{"formula": "KPbSnCl5", "sg": "C2/c", "xc": "r2SCAN+rVV10", "Vzz at the K nucleus [×10²¹ V/m²]": 1.41, "asymmetry parameter η of the K EFG tensor": 0.20, "K quadrupolar coupling magnitude [MHz]": 2.06, "highest ν_NQR(K) [MHz]": 1.04, "Vzz at the Pb nucleus [×10²¹ V/m²]": 15.3, "asymmetry parameter η of the Pb EFG tensor": 0.67}
{"formula": "PdIrBa₆", "sg": "No. 12", "xc": "r2SCAN+rVV10", "average Ba Bader charge [e]": 0.63, "average Ir Bader charge [e]": -2.10, "average Pd Bader charge [e]": -1.67}
{"formula": "Zn₃AgSr₂Ge₄", "sg": "No. 115", "xc": "r2SCAN", "unscreened plasma frequency [eV]": 4.09, "vF,rms [×10⁵ m/s]": 6.69, "interconnect figure of merit ρλ [×10⁻¹⁶ Ω m²]": 21.7, "minimum plasma frequency [eV]": 3.08, "ωp,max [eV]": 4.51, "resistivity × MFP along the best axis [×10⁻¹⁶ Ω m²]": 18.7}
{"formula": "CrHgIO₆", "sg": "No. 149", "xc": "r2SCAN", "Vzz at the Cr nucleus [×10²¹ V/m²]": 1.38, "asymmetry parameter η of the Cr EFG tensor": 0.00, "Cr quadrupolar coupling magnitude [MHz]": 4.99, "highest ν_NQR(Cr) [MHz]": 2.49, "Vzz at the I nucleus [×10²¹ V/m²]": 4.18, "asymmetry parameter η of the I EFG tensor": 0.07}
{"formula": "AlGa₂Ba", "sg": "No. 62", "xc": "r2SCAN", "nearest-neighbour Ga–Ga distance [Å]": 2.49, "NN Ga–Al separation [Å]": 2.67, "NN Ba–Ga separation [Å]": 3.35}
{"formula": "double perovskite TiCoLa₂O₆", "xc": "r2SCAN+U shifted to the HSE06 gap", "direct absorption onset at α = 1 μm⁻¹ [eV]": 3.96, "theoretical offset of the absorption onset above the band gap [eV]": 0.13, "direct absorption onset at α = 10 μm⁻¹ [eV]": 4.25, "α_direct at λ = 589 nm [per μm]": 0.00, "ideal solar cell efficiency for a 0.5 μm thick absorber with direct absorption only [%]": 0.0}
{"formula": "Ga₇Rb", "sg": "No. 166", "xc": "r2SCAN", "Vzz at the Rb nucleus [×10²¹ V/m²]": -2.04, "asymmetry parameter η of the Rb EFG tensor": 0.00, "Rb quadrupolar coupling magnitude [MHz]": 6.60, "highest ν_NQR(Rb) [MHz]": 3.30}
{"formula": "Fe₂CrAs₆", "sg": "No. 10", "xc": "r2SCAN", "n(As 4p) per atom summed over filled states": 3.4, "arsenic 4p band centre (filled states only, Fermi level at zero) [eV]": -3.44}
{"formula": "Y2IrCuC", "sg": "P4/mmm", "xc": "r2SCAN", "mean imaginary dielectric constant ε₂ due to interband transitions at wavelengths of 800 to 2500 nm": 23}
{"formula": "Bi₂PdBa₃", "sg": "No. 62", "xc": "HSE06", "theoretical minimum vertical gap between the valence and conduction bands [eV]": 0.64, "theoretical band gap with SOC [eV]": 0.42, "theoretical direct band gap with SOC [eV]": 0.42}
{"formula": "TaAuS₂", "sg": "No. 187", "xc": "r2SCAN", "shear modulus μ [GPa]": 51.4, "elastic modulus (E) [GPa]": 135, "lateral contraction ratio ν": 0.31, "mass density [g/cm^3]": 9.88, "hydrostatic bulk modulus [GPa]": 111, "universal elastic anisotropy (AU)": 2.0}
{"formula": "C₆H₈FeN₈O₂S₂", "sg": "No. 15", "xc": "r2SCAN+rVV10", "n(Fe 3d) per atom summed over filled states": 6.2, "normalized first moment of the occupied Fe 3d projected density of states about the VBM [eV]": -3.16, "n(C 2p) per atom summed over filled states": 2.0, "normalized first moment of the occupied C 2p projected density of states about the VBM [eV]": -6.80, "n(O 2p) per atom summed over filled states": 5.1, "normalized first moment of the occupied O 2p projected density of states about the VBM [eV]": -6.95}
{"formula": "HgF (dimercury difluoride)", "sg": "No. 139", "xc": "r2SCAN+rVV10", "K/G": 3.23, "longitudinal speed of sound [km s⁻¹]": 2.78, "transverse acoustic velocity [km s⁻¹]": 1.30, "average sound speed v_avg [km s⁻¹]": 1.46, "Debye temp. [K]": 167, "κL,min [W/m·K]": 0.44}
{"formula": "PtPdRh", "sg": "No. 156", "xc": "r2SCAN", "σ_abs/V for a small spherical nanoparticle in water at λ = 400–700 nm [μm²/μm³]": 10, "σ_abs/V for a small spherical nanoparticle in water at λ = 700–1350 nm [μm²/μm³]": 1.9}
{"formula": "C₅H₆Cl₂HgI₂N₂", "sg": "No. 2", "xc": "r2SCAN+rVV10", "ΔHf [eV/atom]": -0.1}
{"formula": "Ba₆As₃P", "sg": "No. 14", "xc": "r2SCAN+rVV10", "effective mass of electrons along the crystallographic b axis [mₑ]": 0.31, "electron mass transverse to that direction [mₑ]": 0.28}
{"formula": "PtCoY₂O₆", "sg": "No. 14", "xc": "r2SCAN+U", "VBM offset between the two spin channels [eV]": 0.14, "opposite-spin conduction band edge above the CBM [eV]": 0.03}
{"formula": "InCuNa₂F₈", "sg": "No. 2", "xc": "r2SCAN", "hole effective mass along a direction 12° from [101] [mₑ]": 6.6, "hole band mass in a direction inclined at 26° to [100] [mₑ]": 19, "effective hole mass at 11 degrees from the direction perpendicular to the a–c plane [mₑ]": 31}
{"formula": "Co₃Fe", "sg": "No. 139", "xc": "r2SCAN", "saturation magnetic polarisation Js [T]": 2.14, "spin polarization at EF [%]": -57}
{"formula": "Cr₃Mn₃O₈", "sg": "No. 12", "xc": "r2SCAN+U", "n(Mn 3d) per atom summed over filled states": 5.1, "normalized first moment of the occupied Mn 3d projected density of states about the VBM [eV]": -3.00, "n(Cr 3d) per atom summed over filled states": 4.1, "normalized first moment of the occupied Cr 3d projected density of states about the VBM [eV]": -2.54, "n(O 2p) per atom summed over filled states": 5.1, "normalized first moment of the occupied O 2p projected density of states about the VBM [eV]": -4.09}
{"formula": "NH₄BPO₄F", "sg": "No. 198", "xc": "r2SCAN", "electron DOS mass mde [mₑ]": 0.57, "conduction-band effective DOS at 300 K [cm^-3]": 1.1e+19, "splitting between the lowest and second-lowest conduction bands [eV]": 2.10, "valence-band hole effective mass [mₑ]": 24, "DOS effective mass m*_DOS (holes) [mₑ]": 29, "valence-band effective DOS at 300 K [cm^-3]": 3.8e+21}
{"formula": "TiLuO₃I", "sg": "No. 12", "xc": "r2SCAN+rVV10 shifted to the HSE06 gap", "direct absorption onset at α = 1 μm⁻¹ [eV]": 3.26, "theoretical offset of the absorption onset above the band gap [eV]": 0.42, "direct absorption onset at α = 10 μm⁻¹ [eV]": 4.70, "α_direct at λ = 589 nm [per μm]": 0.00, "ideal solar cell efficiency for a 0.5 μm thick absorber with direct absorption only [%]": 2.7}
{"formula": "FeTaSi", "sg": "No. 189", "xc": "r2SCAN", "magnetic moment [μB/atom]": 0.0}
{"formula": "parkerite (Bi₂Ni₃S₂)", "xc": "r2SCAN", "NN Ni–S separation [Å]": 2.17, "NN Ni–Bi separation [Å]": 2.69}
{"formula": "V12CrSi3", "sg": "Pmmm", "xc": "r2SCAN", "unscreened plasma frequency [eV]": 2.21, "vF,rms [×10⁵ m/s]": 1.54, "interconnect figure of merit ρλ [×10⁻¹⁶ Ω m²]": 17.0, "minimum plasma frequency [eV]": 2.08, "ωp,max [eV]": 2.39, "resistivity × MFP along the best axis [×10⁻¹⁶ Ω m²]": 15.0}
{"formula": "Ir₂TcW", "sg": "No. 63", "xc": "r2SCAN", "unscreened Drude ħω_p [eV]": 5.28, "minimum unscreened plasma energy over polarizations [eV]": 4.52, "percentage of solar radiation absorbed by an opaque slab [%]": 40, "visible light transmittance of a 10 nm film [%]": 12, "energy width ΔE of the hyperbolic window [eV]": 0.00, "mean imaginary dielectric constant ε₂ due to interband transitions at wavelengths of 800 to 2500 nm": 37}
{"formula": "UTbCa₂O₆", "sg": "No. 146", "xc": "r2SCAN+U", "magnitude of the U spin magnetic moment with spin-orbit coupling, excluding 4f moments [Bohr magnetons]": 0.89, "net spin magnetic moment with spin-orbit coupling, excluding 4f moments [μB per formula unit]": 0.95}
{"formula": "GaIr₂BaGe", "sg": "No. 107", "xc": "r2SCAN", "Im ε_inter at ħω = 3 eV": 16, "Im ε_inter at ħω = 5 eV": 5.9}
{"formula": "CuS₂O₆F₂ (copper(II) fluorosulfate)", "sg": "No. 2", "xc": "r2SCAN+U+rVV10", "n(F 2p) per atom summed over filled states": 5.4, "normalized first moment of the occupied F 2p projected density of states about the VBM [eV]": -5.14}
{"formula": "ThCu₂Rb₂Se₄", "sg": "No. 12", "xc": "r2SCAN+rVV10", "E(VB) − E(VB−1) [eV]": 0.26}
{"formula": "Rh2PdIn4", "sg": "I4/mmm", "xc": "r2SCAN", "optical dielectric constant (real part, 633 nm)": 1.0, "imaginary relative permittivity (2nk) at 633 nm": 8.2}
{"formula": "VCoPt6", "sg": "P4/mmm", "xc": "r2SCAN", "V-3d N(EF) per eV per V atom": 0.75, "Co-3d N(EF) per eV per Co atom": 0.70, "Pt-5d N(EF) per eV per Pt atom": 0.81}